Calculated properties

compound	space group	system	functional	remark	density of states within about 0.4 eV of the Fermi energy [states/eV per atom]
trigonal Ta2WN3	P3, #143	-	DFT-HSE06	-	0.306
tetragonal YRhPtSi2	I-4m2, #119	neutral O at an interstitial site, periodic cell with 25 atoms	DFT-PBEsol	-	0.479
NaInGe	F-43m	Hg substituting for Na, 1 in 8	DFT-r2SCAN	-	0.148
trigonal Pt2AuTe3	P-3m1, #164	-	optPBE-vdW	-	0.402
tetragonal Ta3Ni2	I4/mmm, #139	neutral Ta monovacancy (14-fold site), periodic cell with 25 atoms	MS1	-	0.798
Cr3Si-type triniobium aluminide	-	-	DFT (LDA)	-	1.287
rhombohedral LaRh2CoGa4	R-3m, #166	neutral antisite Ga on the La sublattice, periodic cell with 32 atoms	N12	-	0.562
orthorhombic Ti12In3Sn	Pmmm, #47	-	DFT (LDA)	-	1.473
Cr23C6	Fm-3m	-	optB86b-vdW	-	0.867
trigonal Ru2CoNi3Al6	P3m1, #156	neutral Co monovacancy, periodic cell with 48 atoms	optB86b-vdW	-	0.481
hexagonal Zr5Sn3S	P6_3/mcm, #193	neutral Zr monovacancy (8-fold site), periodic cell with 36 atoms	DFT-PBEsol	-	0.592
Hf20Pd11Pt	I4/mmm	-	r²SCAN+rVV10	-	0.707
VRh	P4/mmm	Ru substituting for V, 1 in 16	DFT-r2SCAN	doubtful: the cells may be in different spin or electronic states, so their differences needn't come from the stated change	0.950
monoclinic Ca4Au5Si3	Cm, #8	Si-site Sn (site 3 of 3), 1/9 substitution	DFT-PBEsol	-	0.341
trigonal Y3Zr2N4	P-3m1, #164	Zr-site W, 1/8 substitution	MS-PBEl	-	0.364
tetragonal W4C3	I4/mmm, #139	-	DFT-r2SCAN	-	0.381